First-principles data

triclinic SrGeO₃ [P1̄] by r2SCAN meta-GGA -> total magnetic moment per atom 0.00 μ_B/atom
tetragonal CdZn₄O₅ [I4̄] by HSE06+D3 -> total magnetic moment per atom 0.00 μ_B/atom
monoclinic Ca₂PdAl₃ [Cm] by r2SCAN meta-GGA -> total magnetic moment per atom 0.00 μ_B/atom
Ti3CuS [Cmcm] by r2SCAN meta-GGA (remark: the magnetic order is undecided) -> total magnetic moment per atom 0.00 μ_B/atom
orthorhombic NaC₃ON₃ [Pbca] by r²SCAN+rVV10 -> total magnetic moment per atom 0.00 μ_B/atom
tetragonal RuBe₈Ge₃Si₄P₁₆ [I4̄] by r2SCAN meta-GGA -> total magnetic moment per atom 0.00 μ_B/atom
triclinic MnTe₇S₈O₃₂ [P1] by HSE06 hybrid DFT (remark: the magnetic order is undecided) -> total magnetic moment per atom 0.06 μ_B/atom
monoclinic Hf₆N₅ [C2/m] by DFT (PBEsol) -> total magnetic moment per atom 0.00 μ_B/atom
triclinic Be₈Cd₈Si₁₆BiAs₃₁ [P1] by r²SCANh -> total magnetic moment per atom 0.00 μ_B/atom
Cd4Zn11CrSe16 [I222] by r2SCAN meta-GGA (remark: the magnetic order is undecided) -> total magnetic moment per atom 0.12 μ_B/atom
Ti7Sn4 [R-3m] by r²SCAN+rVV10 -> total magnetic moment per atom 0.00 μ_B/atom
monoclinic Ta₂MoSeS₅ [Cm] by r²SCAN+rVV10 -> total magnetic moment per atom 0.00 μ_B/atom
Hf2CoGe2 [C2/m] by r2SCAN meta-GGA -> total magnetic moment per atom 0.00 μ_B/atom
rhombohedral Li₃V₅O₈ [R3̄m] by r2SCAN meta-GGA -> total magnetic moment per atom 0.10 μ_B/atom
monoclinic CuCrP₂Te₆ [C2] by r²SCAN+rVV10 (remark: the magnetic order is undecided) -> total magnetic moment per atom 0.00 μ_B/atom
MgZr6N [P-1] by r2SCAN meta-GGA -> total magnetic moment per atom 0.00 μ_B/atom
Au4BiP10 [R3m] by r2SCAN meta-GGA -> total magnetic moment per atom 0.00 μ_B/atom
monoclinic ZnAl₂Se₂S₂ [C2] by r²SCAN+rVV10 -> total magnetic moment per atom 0.00 μ_B/atom
trigonal TiNi [P3̄] by r2SCAN meta-GGA (remark: the magnetic order is undecided) -> total magnetic moment per atom 0.00 μ_B/atom
rhombohedral NiSnO₃ [R3c] by r²SCAN+U -> total magnetic moment per atom 0.00 μ_B/atom
LiHf24Si15 [Imm2] by r2SCAN meta-GGA -> total magnetic moment per atom 0.00 μ_B/atom
Pd3CuGa [Cmcm] by r2SCAN meta-GGA -> total magnetic moment per atom 0.00 μ_B/atom
KGe3As3 [Pnma] by r²SCAN+rVV10 -> total magnetic moment per atom 0.00 μ_B/atom
orthorhombic GaSb₃O₆ [Cmc2₁] by r²SCAN+rVV10 -> total magnetic moment per atom 0.00 μ_B/atom